DFT results

When NbW3S2Se6 (space group Cm, #8) (biaxial ε∥ = -0.8%, (001) plane) is calculated with GFN1-xTB (tight binding) (remark: doubtful: the average over energy may be far from the value at the Fermi level itself, and can even change the other way), the density of states within about 0.4 eV of the Fermi energy is 0.311 states/eV per atom.
We ran PBEsol on S2MoO9 (space group Cmmm, #65) and found that its density of states within about 0.4 eV of the Fermi energy is 0.253 states/eV per atom.
When Be3Ti (space group R-3m, #166) (+2.4% strain along the [11-20] axis, no transverse cell relaxation) is calculated with r2SCAN, the density of states within about 0.4 eV of the Fermi energy is 0.336 states/eV per atom, the spin polarization P close to the Fermi level is 0.02 % and the maximum site-projected spin moment is 0.761 Bohr magnetons.
We ran PBEsol on Hf5GaSn3 (space group P6_3/mcm, #193) and found that its density of states within about 0.4 eV of the Fermi energy is 0.553 states/eV per atom.
We ran PBE on Cu2NiSe3 (space group P-6m2) (at 4.5 GPa) and found that its density of states within about 0.4 eV of the Fermi energy is 0.633 states/eV per atom, its spin polarization P close to the Fermi level is -12.07 % and its maximum site-projected spin moment is 0.351 Bohr magnetons.
We ran PBEsol on WMo3N4 (space group P-3m1, #164) and found that its density of states within about 0.4 eV of the Fermi energy is 0.381 states/eV per atom.
When HfTaC2 (space group P2/m, #10) (P2/m-ordered) is calculated with PBE, the density of states within about 0.4 eV of the Fermi energy is 0.257 states/eV per atom and the total energy with respect to the Pm-ordered phase is -2.751 meV per atom.
We ran WC on SnSi5C3Ge3 (space group P3m1, #156) (remark: doubtful) and found that its density of states within about 0.4 eV of the Fermi energy is 0.276 states/eV per atom.
We ran PBEsol on TiVGa5 (space group Pmc2_1, #26) (biaxial ε∥ = -1%, (010) plane) and found that its density of states within about 0.4 eV of the Fermi energy is 0.479 states/eV per atom.
We ran PBE on cubic RbCuF3 and found that its density of states within about 0.4 eV of the Fermi energy is 0.332 states/eV per atom.
When Fe3Co4Mn5 (space group Pmmm, #47) is calculated with PBE (remark: doubtful), the density of states within about 0.4 eV of the Fermi energy is 1.172 states/eV per atom, the spin polarization P close to the Fermi level is 9.89 % and the maximum site-projected spin moment is 2.290 Bohr magnetons.
When NbWS3Te (space group Pmm2) (+1.6% uniaxial strain along [001]) is calculated with PBE+D3(BJ) (remark: doubtful), the density of states within about 0.4 eV of the Fermi energy is 0.456 states/eV per atom.
When Hf2TaCN2 (space group Pm) (on the lattice of Hf2ZrCN2) is calculated with PBEsol, the density of states within about 0.4 eV of the Fermi energy is 0.291 states/eV per atom.
When HfZr2TaSe8 (space group P2/m, #10) (-3.6% strain along the [001] axis, no transverse cell relaxation) is calculated with PBE+D3(BJ), the density of states within about 0.4 eV of the Fermi energy is 0.289 states/eV per atom, the ΔE vs. the undeformed cell is 6.421 meV per atom and the uniaxial stress (tension positive) is -2.602 GPa.
When GaVGe2 (space group P3m1, #156) is calculated with LDA, the density of states within about 0.4 eV of the Fermi energy is 0.723 states/eV per atom and the maximum site-projected spin moment is 0.000 Bohr magnetons.
When W2MoO9 (space group P4/mmm, #123) is calculated with PBEsol, the density of states within about 0.4 eV of the Fermi energy is 0.104 states/eV per atom.
We ran PBEsol on Ta3AlC2 MAX phase ((0001) biaxial strain, ε∥ = +2%, ε⊥ = 0) and found that its density of states within about 0.4 eV of the Fermi energy is 0.254 states/eV per atom, its ΔE vs. the undeformed cell is 18.30 meV per atom and its mean in-plane normal stress in the tension-positive convention is 10.53 GPa.
We ran PBE on La2Ag3Cu3Al4 (space group Amm2, #38) (uniaxial strain ε = +1.6% along [010]) and found that its density of states within about 0.4 eV of the Fermi energy is 0.459 states/eV per atom, its ΔE vs. the undeformed cell is 1.482 meV per atom and its uniaxial stress (tension positive) is 1.559 GPa.
When Hf3AlC2 MAX phase (space group P63/mmc) is calculated with optB88-vdW, the density of states within about 0.4 eV of the Fermi energy is 0.254 states/eV per atom.
When Cu4InAu3Sn4 (space group P4mm, #99) (biaxial ε∥ = +0.8%, (001) plane) is calculated with PBE, the density of states within about 0.4 eV of the Fermi energy is 0.333 states/eV per atom and the mean in-plane normal stress in the tension-positive convention is 0.849 GPa.
We ran r2SCAN on Fe2PtPd (space group Pmm2) (spins ferromagnetic) and found that its density of states within about 0.4 eV of the Fermi energy is 0.632 states/eV per atom, its spin polarization P close to the Fermi level is -54.17 % and its maximum site-projected spin moment is 3.265 Bohr magnetons.
We ran PBE on Ti2VCN2 (space group C2/m, #12) and found that its density of states within about 0.4 eV of the Fermi energy is 0.435 states/eV per atom.
When WTi2SnS8 (space group C2/m, #12) is calculated with GFN1-xTB (tight binding), the density of states within about 0.4 eV of the Fermi energy is 0.594 states/eV per atom.
We ran PBE on rock-salt HfN (space group Fm-3m) (remark: doubtful) and found that its density of states within about 0.4 eV of the Fermi energy is 0.300 states/eV per atom.